| crystal | system | method | remark | result |
|---|---|---|---|---|
| perovskite-structured CaTiO₃ | epitaxial (001) film, in-plane biaxial strain of 0%, orthorhombic Pnma | r²SCAN+rVV10 | not checked against measurements | average Ca bond length 2.463 angstrom; smallest nearest-neighbor distance around Ca 2.330 angstrom; effective coordination number of Ca 7.7; maximum displacement of calcium atoms from their ideal sites 0.23 angstrom; average Ti bond length 1.954 angstrom; smallest nearest-neighbor distance around Ti 1.951 angstrom |
| baddeleyite-type hafnium dioxide | point defect Al_Hf, charge 0, spin 1/2, about C1 symmetry, nucleus: O with 1 Al at 2.10 Å and 2 Hf at 2.29 Å, with the most spin | DD-PBE0 on HSE06 geometries | a lower, rearranged state exists | ¹⁷O A_iso -47.6 MHz; anisotropic ¹⁷O hyperfine coupling constant b (A∥ = a + 2b) -126 MHz; ¹⁷O quadrupole coupling constant -14.2 MHz; net spin within the atom's Voronoi cell 0.862 electrons |
| Si(111), with one H on each top Si atom, then modified (H replaced by Cl: 0.9 per nm²) | recoil ejection of Cl from the surface, kick along the outward normal to the Cl atom, which has 1 Cl-Si bond to the surface and is outermost, 1.15 nm² cell at 0 K, one trajectory after a recoil of 4.894 eV | r²SCAN molecular dynamics | - | change in potential energy ΔU at t = 10.29 fs 0.92 eV; change in potential energy ΔU at t = 22.83 fs 2.10 eV; change in potential energy ΔU at t = 38.23 fs 3.06 eV; change in potential energy ΔU at t = 55.83 fs 3.72 eV; change in potential energy ΔU at t = 80.03 fs 4.04 eV |
| gas-phase reaction Zr(NMe2)3(StBu) → Zr(NMe2)3(SH) + Me2C=CH2 | - | ωB97M(2)//PBE0-D3(BJ) | not checked against measurements | reaction enthalpy at 298 K 67.5 kJ/mol |
| MgO in the rock-salt structure with Be occupying 2 of the 16 Mg sites in the cell | one quasi-random cell, (111) film at 0% biaxial strain, space group Cm, pseudocubic axes a ≤ b ≤ c, single domain at 0 K and fixed strain | DFT-LDA | not checked against measurements; r2SCAN+rVV10 misses the rise in permittivity seen in real (Be,Mg)O films | out-of-plane differential permittivity averaged over fields from −1 to +1 MV/cm 9.59; out-of-plane polarization change ΔP⊥ under an applied field of 1 MV/cm 0.76 μC cm⁻²; stored energy density U (E = 1 MV/cm, out of plane) 0.38 J/cm³ |
| gaseous Sn(O)H | name: hydridooxotin | binary-encounter-Bethe (BEB) theory on Hartree-Fock orbitals with an ωB97M-V threshold | its ionization threshold is unsure | total electron-impact ionization cross section at the peak 5.61 Å² |
| amorphous In₂O₃ (a-In₂O₃) | In atom (bonded to 6 O; 3.62 Å from the defect) at an O vacancy holding two H (charge +2; as one H on metal and a hydroxyl; the missing O was bonded to 4 In; nearest metals In at 2.0 Å, In at 2.1 Å, In at 2.7 Å, In at 2.8 Å and In at 3.8 Å) | r2SCAN meta-GGA | such values missed their lab check, which had only other elements; a learned potential made the glass | C_Q (e²qQ/h) of ¹¹⁵In -129 MHz; electric-field-gradient (EFG) asymmetry η 0.87 |
| free-standing (010) slab of monoclinic (P21/c) ZrO₂ with 6 cation layers | clean film held at -1.5% biaxial lattice strain | r²SCAN+rVV10 | the same calculation in HSE06 missed its lab check; the k-mesh can miss a band edge | bulk-referenced ionization potential (average of the two surfaces) 8.25 eV |
| bare Cu(111) | ordered monolayer of the thiol C6H5F9S (R-SH → RS* + ½ H2, R = 1H,1H,2H,2H-perfluorohexyl), 3.04 molecules per nm², 1 per cell | rev-vdW-DF2 | without the metal adatoms that real thiolates bind | number of gauche defects in the chains 0 per cell; mean number of surface anchoring bonds 3 per molecule; average length of the bonds between the molecule's sulfur and surface copper 2.48 angstrom |
| Si-terminated Mo₅Si₃(110) with an adlayer of SiF | surface cell area 1.01 nm² | optB88-vdW//rev-vdW-DF2 | not checked against measurements; lies above a mixture of thinner and denser layers in rev-vdW-DF2 | adsorbate formation energy, averaged over all adsorbates at 6.0/nm², with respect to HF(g), SiH₄(g) and H₂(g) -1.46 eV |
| Ru(0001), with a quarter layer of O in hcp hollows (2×2) | Ru atom (in O2Ru; bonded to 2 O, and to 2 Ru of the surface) of reacted RuO4 (split into O2Ru (on Ru) and 2 × O (on Ru)), coverage 0.99 per nm² | RPBE ΔSCF on r²SCAN+rVV10 geometries | its lab check passed, but had no case like this; other products may be lower; less sure for a transition metal in a compound | binding energy Eb of the ruthenium 3d5/2 level with respect to the Fermi energy after calibration to one experimental line 281.02 eV; EB(Ru 3d5/2) − EB(substrate Ru 3d5/2) 1.03 eV |
| amorphous SiO2 with 1.4 free OH per nm² | ligand transfer O* + Htfac → O-H* + tfac* (tfac = trifluoroacetylacetonate), which hands tfac to a top Si atom (originally bonded to 4 O), 1.45 nm² cell | rev-vdW-DF2//r²SCAN+rVV10 | not checked against measurements; one patch of a glass that a learned potential made; other bonds change too; the site is in a strained three-membered ring; the surface is metastable, as it has a lower form | reaction energy with the separated reactants as the zero of energy -1.11 eV |